formula	system	functional	remark	standard Gibbs energy change at 25 °C [kJ/mol]
aqueous conversion of [Cu(P2O7)(H2O)4]²⁻ (octahedral, doublet, ligand bound by 2 phosphoryl O) to [Cu(HP2O7)(OH)(H2O)2]²⁻ (square pyramidal, doublet, ligand bound by 2 phosphoryl O, protonated at phosphoryl O)	balanced by liquid water; ligand, in any protonation state: pyrophosphate	r2SCAN-D4/SMD//B3LYP-D4 with no outer waters	not checked against measurements	10.7
aqueous conversion of [Cu(C6H12NO4)(H2O)] (roughly tetrahedral, singlet, ligand bound by 1 alcohol OH, 1 amine N and 1 carboxyl O, protonated at alcohol O and coordinated alcohol O) to [Cu(C6H12NO4)(H2O)2] (tetrahedral, singlet, ligand bound by 1 amine N and 1 carboxyl O, protonated at alcohol O ×2)	balanced by liquid water; ligand, in any protonation state: bicinate	r2SCAN-D4/SMD//B3LYP-D4 with no outer waters	not checked against measurements	23.7
aqueous conversion of [Cu(C2O4)(OH)(H2O)2]⁻ (square pyramidal, doublet, ligand bound by 2 carboxyl O) to [Cu(C2O4)(OH)(H2O)]⁻ (square planar, doublet, ligand bound by 2 carboxyl O)	balanced by liquid water; ligand, in any protonation state: oxalate	r2SCAN-D4/SMD//B3LYP-D4 with no outer waters	not checked against measurements	-6.3
the aqueous conversion of [VF3(OH)(H2O)2] (distorted octahedral, doublet) to [VF3(OH)(H2O)] (trigonal bipyramidal, doublet)	balanced by liquid water	PBE0-D3(BJ)/SMD//B3LYP-D4 with no outer waters	not checked against measurements	8.3
aqueous conversion of [Ni(NH3)4(H2O)2]²⁺ (octahedral, triplet) to [Ni(NH3)4(H2O)]²⁺ (square pyramidal, triplet)	balanced with H2O(l)	ωB97M-V/SMD//B3LYP-D4 with no outer waters	not checked against measurements	16.4
the aqueous conversion of [Hf(C2H3O2)(OH)(H2O)4]²⁺ (pentagonal bipyramidal, singlet, ligand bound by 2 carboxyl O) to [Hf(C2H3O2)(OH)(H2O)5]²⁺ (pentagonal bipyramidal, singlet, ligand bound by 1 carboxyl O)	balanced by liquid water; ligand, in any protonation state: acetate	ωB97M-V/SMD//B3LYP-D4 with no outer waters	not checked against measurements	17.3
aqueous conversion of [Zn(C3H4N2)2(H2O)4]²⁺ (octahedral, singlet, ligand bound by 2 ring N, protonated at ring N ×2) to [Zn(C3H4N2)2(H2O)2]²⁺ (tetrahedral, singlet, ligand bound by 2 ring N, protonated at ring N ×2)	balanced by liquid water; ligand, in any protonation state: pyrazole	ωB97M-V/SMD//B3LYP-D4 with no outer waters	not checked against measurements	9.8
aqueous conversion of [Si(C2O4)2(H2O)2] (octahedral, singlet, ligand bound by 4 carboxyl O) to [Si(C2HO4)(C2O4)(OH)(H2O)2] (octahedral, singlet, ligand bound by 3 carboxyl O, protonated at carboxyl O)	balanced by liquid water; ligand, in any protonation state: oxalate	r2SCAN-D4/SMD//B3LYP-D4 with no outer waters	not checked against measurements	17.9